DFT results

Within r2SCAN on HSE06 geometries, vanadium (V, which isn't a vacancy) on C's site in C (Fd-3m) (charge 0, spin 1/2, about D2d symmetry, nucleus: V with 12 C at 1.81 to 2.58 Å, part of the defect and with the most spin) is found to have a spin-up minus spin-down electron count in the atom's Voronoi cell of 0.871 electrons.